Computed values

| Formula | Space group | Method | Result | expt. |
|---|---|---|---|---|
| Sn$_2$TaO$_2$F$_5$ | P$\bar{1}$ | r2SCAN+rVV10 | magnetic moment 0.00 μB/atom | - |
| LiV$_2$F$_5$ | Imm2 | r2SCAN+U | E$_{form}$ -3.00 eV/atom | - |
| monoclinic double perovskite Sr$_2$ScNbO$_6$ | - | r2SCAN | cell volume per atom 13.1 Å3/atom | - |
| TlFeCl$_4$ | Pmn2$_1$ | PBE | cell volume per atom 34.9 Å3/atom | - |
| Si-I | - | HSE06 | calculated bandgap energy 1.13 eV | band gap 1.1 eV (bulk) |
| TlMnPO4 | No. 33 | r2SCAN+U | magnetic moment 0.00 μB/atom | - |
| NaHf$_2$N$_3$ | P$\bar{3}$m1 | PBE | density 9.10 g/cm3; energy above the lowest-energy combination of other phases -166 meV per atom; E$_{coh}$ 6.36 eV/atom | - |
| CoTiO$_3$ | R3c | r2SCAN | E$_{form}$ -2.45 eV/atom | CoTiO3 (R-3): formation enthalpy -1207 kJ/mol, or -2.5027 eV/atom (298 K) |